Calculated properties

| Compound | Symmetry | Functional | Remark | Result |
|---|---|---|---|---|
| stannite Cu2ZnSiTe4 | I-42m | PET-OMat-S (machine-learned potential) | - | mean atomic volume 27.3 Å³/atom |
| LaZnCd | P63/mmc | PET-OMat-S (machine-learned potential) | doubtful: the cell and its end members may not have kept one structure | ΔH_mix relative to LaCd2 (P6/mmm) and LaZn2 (P6/mmm) 23.15 meV per atom |